Simulation summary

Ge$_3$SnSe$_2$Te$_2$ in P4mm, uniaxial ε_[110] = +1.6%, ε$_⊥$ = 0
functional: mBEEF
strain-induced change in total energy: 2.696 meV/atom
σ$_{uniaxial}$ (tensile > 0): 1.991 GPa